Computed values

InGaSe3 (Cc) was studied in GW (G0W0@r²SCAN), where its computed bandgap energy equals 2.07 eV.
monoclinic NaBe2BO3F2 (Cc, #9) was studied in DFT-r2SCAN, where its electronic part of the relative permittivity (εel) equals 1.88.
Within a constant relaxation time in r²SCAN with spin-orbit coupling, rhombohedral TiLi3KSe4 (R3m, #160) (temperature: 600, doping: 21) is found to have a Seebeck coefficient at 600 K and an electron concentration of 10²¹ cm⁻³ in the constant relaxation time approximation of -194 uV/K and a thermoelectric power for 10²¹ holes/cm³ at 600 K assuming a constant relaxation time of 167 uV/K.
monoclinic KAsP2S6 (P21, #4) was studied in r²SCAN+rVV10 (remark: without LO-TO splitting), where its top zone-centre optical mode equals 678 cm-1.